face-centered cubic Au (-1.2% uniaxial strain along [110]) was studied in r2SCAN (remark: doubtful: the k-mesh, or the interpolation on it, may be too coarse), where its strain energy equals 0.008 meV per atom and its axial stress under uniaxial loading (tensile positive) equals -0.778 GPa.
Within PET-OMat-S (machine-learned potential), FePdSe4 (P21/c) is found to have a ΔE_f of -0.28 eV atom⁻¹.
Be3ZnS2Te2 (P3m1) was studied in SevenNet-0 (machine-learned potential), where its G_VRH equals 15.75 GPa, its Young's modulus (Voigt–Reuss–Hill average) equals 43.30 GPa, its elastic stiffness constant C11 equals 69.23 GPa, its elastic stiffness constant C12 equals 47.78 GPa, its elastic stiffness constant C13 equals 45.42 GPa and its elastic stiffness constant C33 equals 113.0 GPa.
Within HSE06+D3, TlGaSSe (P3m1) is found to have a computed smallest direct gap of 0.944 eV.
Within MACE-MPA-0 (machine-learned potential), TaPt2 (Fd-3m) is found to have a longitudinal sound velocity v_l (polycrystalline) of 4.465 km/s, a polycrystalline transverse sound velocity of 2.389 km/s and a θ_D from elastic constants of 312.6 K.
Ta2Ni3PdAu2 (Ibam) (Ibam order with 25% unlike pairs) was studied in SevenNet-l3i5 (machine-learned potential) (remark: doubtful: it relaxed to a cell whose proportions differ from the given one's by over 8%), where its ΔE_f equals -0.26 eV atom⁻¹.
Within HSE06, Pd6BBi2 (Fm-3m) is found to have an electronic density of states near the Fermi level (within about 0.2 eV) of 0.330 states/eV per atom.
VNiAs (Pnma) (+3% uniaxial strain along [100]) was studied in r2SCAN, where its electronic density of states near the Fermi level (within about 0.4 eV) equals 0.597 states/eV per atom, its strain energy equals 5.575 meV per atom and its axial stress under uniaxial loading (tensile positive) equals 4.805 GPa.